First-principles data

compound, space group, system, method, remark, result
Ni5O6(10-1), C2/m, -, RPBE, -, hydrogen adsorption energy calculated with the RPBE functional -0.69 eV; ΔE_ads(CH3) at the RPBE level 0.79 eV; RPBE adsorption energy of H relative to that of CH3 -1.48 eV
CrB-type tantalum monoboride, -, -, RPBE, −0.89 eV on another face, hydrogen adsorption energy calculated with the RPBE functional -0.432 eV
zirconium diselenide(100), Fd-3m, -, RPBE, -, hydrogen adsorption energy calculated with the RPBE functional 0.31 eV
LaIrO4, P21/c, "(100) surface, slab: large", RPBE, -, hydrogen adsorption energy calculated with the RPBE functional -1.46 eV; ΔE_ads(CH3) at the RPBE level -0.13 eV; RPBE adsorption energy of H relative to that of CH3 -1.34 eV
Y3Cu2Ga3(010), Cmcm, -, RPBE, -, hydrogen adsorption energy calculated with the RPBE functional -0.31 eV
Ta2Se(001), P4/nmm, -, RPBE, -, hydrogen adsorption energy calculated with the RPBE functional 0.38 eV; nitrogen adsorption energy calculated with the RPBE functional 0.54 eV; RPBE adsorption energy of H relative to that of N -0.153 eV
NdNi3Ga2(10-10), P-62m, -, RPBE, -, hydrogen adsorption energy calculated with the RPBE functional -0.22 eV
Ba2PdGe3(111), Fmmm, -, RPBE, -, hydrogen adsorption energy calculated with the RPBE functional -0.07 eV; nitrogen adsorption energy calculated with the RPBE functional 0.37 eV; RPBE adsorption energy of H relative to that of N -0.441 eV
Ti3Co2In3, P-62m, (10-10) surface, RPBE, -, hydrogen adsorption energy calculated with the RPBE functional -0.76 eV; ΔE_ads(OH) at the RPBE level -1.235 eV; RPBE adsorption energy of H relative to that of OH 0.47 eV
Mg8Tl(001), C2/m, -, RPBE, -, hydrogen adsorption energy calculated with the RPBE functional -0.08 eV
Pd3Se2(10-11), R32, -, RPBE, -, hydrogen adsorption energy calculated with the RPBE functional 0.31 eV; sulfur adsorption energy calculated with the RPBE functional 0.28 eV; RPBE adsorption energy of H relative to that of S 0.03 eV
TbMgGa(11-21), P-62m, -, RPBE, -, hydrogen adsorption energy calculated with the RPBE functional -0.74 eV
ullmannite-type PdSbTe(100), -, -, RPBE, -, hydrogen adsorption energy calculated with the RPBE functional 0.36 eV; ΔE_ads(OH) at the RPBE level 0.39 eV; RPBE adsorption energy of H relative to that of OH -0.04 eV
D019 WCo3(0001), -, -, RPBE, -, hydrogen adsorption energy calculated with the RPBE functional -0.589 eV
NdRh2Si2(001), I4/mmm, -, RPBE, -, hydrogen adsorption energy calculated with the RPBE functional -0.17 eV; ΔE_ads(CO) at the RPBE level -1.364 eV; RPBE adsorption energy of H relative to that of CO 1.20 eV
Zr2In3, P4/m, (121) surface, RPBE, -, hydrogen adsorption energy calculated with the RPBE functional -0.65 eV; ΔE_ads(OH) at the RPBE level -1.489 eV; RPBE adsorption energy of H relative to that of OH 0.84 eV
CoRu3In(100), Cm, slab: large, RPBE, -, hydrogen adsorption energy calculated with the RPBE functional -0.40 eV; nitrogen adsorption energy calculated with the RPBE functional -0.33 eV; RPBE adsorption energy of H relative to that of N -0.066 eV
ordered Ta1.5Nb0.5Se(001), P4mm, -, RPBE, -, hydrogen adsorption energy calculated with the RPBE functional 0.41 eV
MnAl6Si2(10-10), P-62m, -, RPBE, -, hydrogen adsorption energy calculated with the RPBE functional -0.29 eV
Ca2RhCu2, Immm, (001) surface, RPBE, -, hydrogen adsorption energy calculated with the RPBE functional -0.199 eV; ΔE_ads(CO) at the RPBE level -1.43 eV; RPBE adsorption energy of H relative to that of CO 1.23 eV
Sc3AsS(101), Pnma, -, RPBE, -, hydrogen adsorption energy calculated with the RPBE functional -1.03 eV; ΔE_ads(OH) at the RPBE level -2.52 eV; RPBE adsorption energy of H relative to that of OH 1.49 eV
ZrPd5Si(112), P4/mmm, -, RPBE, -, hydrogen adsorption energy calculated with the RPBE functional -0.53 eV; ΔE_ads(CO) at the RPBE level -1.08 eV; RPBE adsorption energy of H relative to that of CO 0.55 eV
ThMn12-type titanium beryllide, -, -, RPBE, −0.67 eV and −0.56 eV on other faces, hydrogen adsorption energy calculated with the RPBE functional -0.83 eV
ordered Hf0.5Ti0.5N(110), P4/mmm, -, RPBE, -, hydrogen adsorption energy calculated with the RPBE functional -0.22 eV; ΔE_ads(OH) at the RPBE level -1.576 eV; RPBE adsorption energy of H relative to that of OH 1.36 eV
La2Pd5Ge2(112), P4/mmm, slab: large, RPBE, -, hydrogen adsorption energy calculated with the RPBE functional -0.496 eV
ErZnAsO(102), P4/nmm, -, RPBE, -, hydrogen adsorption energy calculated with the RPBE functional 0.48 eV
Zr5Al2C3(0001), R-3m, -, RPBE, -, hydrogen adsorption energy calculated with the RPBE functional -1.29 eV
NiPd2Te2, Ibam, (010) surface, RPBE, -, hydrogen adsorption energy calculated with the RPBE functional 0.53 eV; ΔE_ads(OOH) at the RPBE level 4.574 eV; RPBE adsorption energy of H relative to that of OOH -4.05 eV
PmIrSi2, Cmcm, (001) surface, RPBE, -, hydrogen adsorption energy calculated with the RPBE functional -0.37 eV; sulfur adsorption energy calculated with the RPBE functional -1.85 eV; RPBE adsorption energy of H relative to that of S 1.48 eV
Y2Zr2N3(31-1), C2/m, -, RPBE, -, hydrogen adsorption energy calculated with the RPBE functional -0.77 eV; chlorine adsorption energy calculated with the RPBE functional -2.73 eV; RPBE adsorption energy of H relative to that of Cl 1.96 eV
Hf2TaN4, Fd-3m, (100) surface, RPBE, -, hydrogen adsorption energy calculated with the RPBE functional 0.019 eV
Zr5As2Te4(0001), R-3m, -, RPBE, -, hydrogen adsorption energy calculated with the RPBE functional 0.89 eV; nitrogen adsorption energy calculated with the RPBE functional 1.51 eV; RPBE adsorption energy of H relative to that of N -0.62 eV